DFT results

## monoclinic TiTa2W4 in C2/m
PET-OMAD-S (machine-learned potential) results
incompressibility: 218 GPa

## W2MoSe3STe2 in P1, Cm order with 42% unlike pairs
HSE06+D3 results
lattice constant a: 17.23 Å
cell length b: 3.321 Å
lattice constant c: 6.992 Å
ρ_calc: 8.547 g/cc
mean nearest-neighbour distance: 2.514 Å

## Bi5As4Te in Immm, at 2 GPa
SevenNet-l3i5 (machine-learned potential) results
cell volume per atom: 27.8 A^3/atom

## tetragonal Sr4Zr3O10 in I4/mmm
rigid-ion Morse (force field) results
cell volume per atom: 15.0 A^3/atom

## Si3C4 in C2/m
PET-OMAD-S (machine-learned potential) results
cell volume per atom: 9.9 A^3/atom

## tetragonal TiCo4Al3 in I4/mmm
PBEsol results
cell volume per atom: 11.7 A^3/atom

## tetragonal TiNi4Zn2Ge in P4/mmm
PBEsol results
remark: without LO-TO splitting
highest-frequency Γ mode without LO–TO splitting: 283 cm^-1

## rhombohedral Sc4InGaC2 in R-3m
HSE06 results
formation enthalpy: -0.69 eV/atom